Calculated properties

PBEsol gives interstitial Ti in zinc-blende GaAs (F-43m) (charge +1, 3 unpaired electrons) a Ti-Ga bond length (4 nearest Ga atoms) of 2.63 Å, a k_stretch(Ti–Ga) for the 4 nearest Ga atoms of 3.7 eV/Å², a Ti-As bond length (6 nearest As atoms) of 2.84 Å and a k_stretch(Ti–As) for the 6 nearest As atoms of 1.8 eV/Å².